First-principles data

According to vdW-DF-cx, BiIn<sub>2</sub>GaO<sub>6</sub> (space group R3) has a m<sub>e</sub>* of 1.13 m_e.
According to DFT (LDA), scandium nitride (space group P6<sub>3</sub>/mmc) (applied [0001]–[1-100] shear of +3.38%) (remark: doubtful: the gap is so narrow that the bands may be inverted) has a m<sub>e</sub>* of 0.31 m_e.
According to rev-vdW-DF2, antimony sulfobromide (space group Pnma) has a m<sub>e</sub>* of 0.37 m_e.
According to rVV10, ordered W<sub>0.5</sub>Mo<sub>0.5</sub>Te<sub>1.25</sub>S<sub>0.25</sub>Se<sub>0.5</sub> (space group Cm) (ε<sub>biax</sub> = -2.4% in the (100) plane) (remark: doubtful) has a m<sub>e</sub>* of 0.49 m_e.
At the DFT-PBEsol level, ferroelectric lithium niobate (space group R3c) (+2% strain applied along the [11-20] axis) shows a m<sub>e</sub>* of 1.14 m_e.
At the rev-vdW-DF2 level, Sc<sub>2</sub>Ge<sub>2</sub>Te<sub>5</sub> (space group P-3m1) ((0001) in-plane biaxial strain of +3%, no out-of-plane cell relaxation) (remark: doubtful: the result may have an error that comes from the set-up or the analysis) shows a m<sub>e</sub>* of 0.46 m_e.
At the DFT-r2SCAN level, InAl2N3 (space group Cmc21) (-1.5% uniaxial strain along [001]) shows a m<sub>e</sub>* of 0.26 m_e.
As measured, SiO2 (amorphous) has an electron mass of 0.5 m_e (film, tunnelling effective mass, thermally grown thin oxide, Fowler-Nordheim tunnelling). According to GLLB-SC, α-quartz silica (at p = 1.5 GPa) has a m<sub>e</sub>* of 0.52 m_e.
Experimentally, unstrained SiC (6H, P63mc) has an electron mass of 0.61 m_e. At the GFN1-xTB (tight binding) level, 19H-silicon carbide (ε<sub>biax</sub> = +1.5% in the (11-20) plane) shows a m<sub>e</sub>* of 0.63 m_e.
According to DFT-PBE, pyrochlore lutetium hafnate has a m<sub>e</sub>* of 0.52 m_e.
At the DFT-PBEsol level, Cs<sub>2</sub>CdSeSO<sub>6</sub> (space group R3m) (at p = 4.5 GPa) shows a m<sub>e</sub>* of 0.67 m_e.
At the DFT-PBEsol level, ordered K<sub>0.5</sub>Na<sub>0.5</sub>BiHf<sub>2</sub>O<sub>6</sub> (space group Pmm2) (ε<sub>biax</sub> = +0.5% in the (100) plane) shows a m<sub>e</sub>* of 0.52 m_e.
At the AM05 level, Pb<sub>2</sub>SnSe<sub>4</sub> (space group Ama2) shows a m<sub>e</sub>* of 0.42 m_e.
According to DFT-PBEsol, ordered Ba<sub>0.5</sub>Ca<sub>0.5</sub>HfO<sub>3</sub> (space group P4/mmm) (in the BaCaTi<sub>2</sub>O<sub>6</sub> lattice) has a m<sub>e</sub>* of 0.42 m_e.
According to DFT-PBE, cubic SrSnO3 (space group Pm-3m) has a m<sub>e</sub>* of 0.18 m_e.
According to revPBE, HgMnF<sub>4</sub> (space group P-43m) (remark: doubtful: the gap is so narrow that the bands may be inverted) has a m<sub>e</sub>* of 0.26 m_e.